Simulation summary

We ran DD-PBE0 on r²SCAN geometries on Rh interstitial in a-Na2Si2O5 (charge state -1, E_F at midgap, averaged over the lowest-energy site of each cell) (remark: not checked against measurements; a learned potential made the glass) and found that its E_sol (ref. free Rh atom) is 0.46 eV. We ran r2SCAN on an extra Co atom in amorphous SiO2 with one OH group to six Si (charge +3, Fermi level at mid-gap, mean over cells' lowest sites) (remark: not checked against measurements; the glass is a bond-switching model; charge or spin leaves the guest in some cells) and found that its formation energy in the Co-rich limit (bulk Co reference) is 7.60 eV and its E_sol (ref. free Co atom) is 2.98 eV. When Zn on Co's site in CoSi2 (space group Fm-3m) is calculated with r2SCAN (remark: not checked against measurements), the Zn impurity formation energy, referenced to bulk Zn and bulk Co is 2.00 eV. When a hafnium atom occupying a molybdenum lattice site (Hf_Mo) in MoC (space group P-6m2) is calculated with PBEsol on r²SCAN geometries (remark: not checked against measurements), the Hf impurity formation energy, referenced to bulk Hf and bulk Mo is 0.66 eV. When an antimony atom occupying a carbon lattice site (Sb_C) in Ta2C (space group P-3m1) is calculated with PBEsol on r²SCAN geometries (remark: not checked against measurements), the heat of solution of antimony (references: bulk Sb, diamond-phase carbon) is 8.62 eV. We ran optB86b-vdW on r²SCAN geometries on platinum at an interstitial site (Pt_i) in HfB2 (space group P6/mmm) (remark: not checked against measurements; may not be converged with the cell's size; it pushes an atom of B off its site) and found that its Pt defect formation energy (reference: elemental bulk Pt) is 8.07 eV. We ran r2SCAN on Ga on O's site in IrO2 (space group P42/mnm) (remark: not checked against measurements) and found that its defect formation energy of dissolved Ga, chemical potentials set by bulk Ga and O2 is 4.15 eV. We ran PBEsol on r²SCAN geometries on osmium at an interstitial site (Os_i) in RhSi (space group Pnma) (remark: not checked against measurements; it pushes an atom of Rh off its site) and found that its Os defect formation energy (reference: elemental bulk Os) is 3.72 eV.